Computed values

## initially unpassivated aluminum (111) surface with hydrogen adsorbed to an areal density of 7.3 atoms/nm², removal of one surface atom as AlH(g), in-plane supercell area: 0.83 nm2
RPBE//r2SCAN+rVV10 results
remark: not checked against measurements; a rebuilt layer, which a real surface needn't reach; an upper bound
removal energy (at the easiest site found, with any ligands taken from the surface): 3.09 eV

## initially bare Cu(111), after adsorbing 27.3 F per nm², removal of one surface atom as CuF2(g), 0.66 nm² cell
r2SCAN+rVV10 results
remark: not checked against measurements; a rebuilt layer, which a real surface needn't reach; an upper bound
removal energy (at the easiest site found, with any ligands taken from the surface): 3.52 eV